DFT results

Crystal  Symmetry  System  Functional  Remark  Result
amorphous-phase LaAlO3  -  one H2 molecule, most stable site in a single supercell, center 2.44 Å from the nearest unperturbed host atom, shortest guest–host distance d(H–O) = 2.28 Å  r2SCAN+rVV10  not checked against measurements; a learned potential made the glass; a structure isn't fully relaxed  solution energy (relative to the free gas, negative if bound) -0.02 eV; change in zero-point energy on dissolution 0.11 eV
gas-phase reaction CoCp(CO)2 + SiF(OSiH3)3 → CoF(CO)2 + Si(OSiH3)3(cyclo[CHCHCHCHCH])  -  second reactant: a molecular model of a fluoride; surface modeled: silica  ωB97M-V//ωB97X-D3(BJ)  not checked against measurements; another of the model's groups binds in the highest saddle, which may lie too low  H(TS) − H(separated reactants) at 298 K for triplet step 2 of 2 126.4 kJ/mol
Ta  Im-3m, No. 229  P in an interstitial position, lowest-energy site, P coordinated by 6 Ta  r²SCAN  -  lowest of the three local vibrational mode energies of P (host atoms fixed) 48 meV; P vibrational energy ħω (middle of three modes, frozen host lattice) 48 meV; highest P vibrational frequency ħω in the rigid-lattice approximation 70 meV
Si at the coincidence interface of Ru(0001) with β-Si3N4(0001)  -  solute coverage 1 atom per 1.58 nm², 25:3 coincidence cell, 30° rotation, Si3N4 strained 2.6% and 2.6%  r²SCAN  this method missed its lab check; an idealized interface, with no sites tried inside the Si3N4; the fracture surfaces are metastable; includes a transfer of charge that parted faces wouldn't have  free-surface minus interface segregation energy per solute atom (Rice-Wang, negative = embrittling), with the solute on the Si3N4 fracture surface 1.43 eV; change in Griffith work of interfacial separation due to the solute, per unit area, solute on the Si3N4 free surface after cleavage 0.14 J/m2
unsupported 6-cation-layer Hf0.5Zr0.5O2 (001) slab cleaved from the tetragonal P42/nmc phase  -  indexed with a = 3.6 Å, b = 3.6 Å, c = 5.2 Å, alternating Hf/Zr planes, +1.5% in-plane biaxial strain, unpassivated  r2SCAN+rVV10  not checked against measurements  E_rel of the parent bulk at equal strain (ref. unstrained bulk m-phase, P21/c) 122.5 meV per cation
bare Ir(111)  -  band of the Al-Cl stretch of Cl bonded to Al (one mode per cell) at the reacting site after the step AlCl3 → AlCl2* + Cl*, 1.0 nm² cell  r2SCAN+rVV10  not checked against measurements; the product may have lower forms  infrared band strength per cell for out-of-plane polarisation 55 km/mol
amorphous In-Ga-Zn oxide (In:Ga:Zn = 2:1:2)  -  O atom (bonded to 1 In, 1 Ga and 1 Zn; 2.99 Å from the defect) at two interstitial H from a split H2 (charge 0; as one H on metal and a hydroxyl; the metals nearest to either H are Zn at 1.6 Å, In at 2.7 Å, In at 2.8 Å, Zn at 2.8 Å and In at 3.1 Å)  LAK on r2SCAN geometries  such values missed their lab check; a learned potential made the glass  ¹⁷O quadrupolar coupling constant C_Q 4.39 MHz
a-In–Ga–Zn–O with cation ratio In:Ga:Zn = 5:1:6  -  O atom (of a hydroxyl; neighbours Zn at 2.05 Å (which has 4 O), In at 2.18 Å (6 O), In at 2.22 Å (5 O); H at 1.020 Å; 1.02 Å from the defect) at interstitial H (charge +1; as a hydroxyl; nearest metals Zn at 2.2 Å, In at 2.5 Å, Zn at 2.5 Å, In at 2.5 Å and In at 2.6 Å)  r²SCAN  such values missed their lab check; a learned potential made the glass  ¹⁷O quadrupolar coupling constant C_Q -3.24 MHz; EFG tensor asymmetry 0.43